Simulation summary

a-InGaZnO4 cooled at a rate of 270 × 10¹² K/s, O atom (bonded to 2 Ga and 1 Zn; 3.43 Å from the defect) at interstitial H (charge -1; as a hydroxyl; nearest metals Zn at 2.4 Å, Zn at 2.5 Å, In at 2.7 Å, In at 2.8 Å and Ga at 3.2 Å) by LAK on r2SCAN geometries (remark: such values missed their lab check; a learned potential made the glass; metals trap two of the electrons, and in HSE06 such forms are almost never as stable as charge +1) => ¹⁷O NMR quadrupolar coupling parameter C_Q 3.66 MHz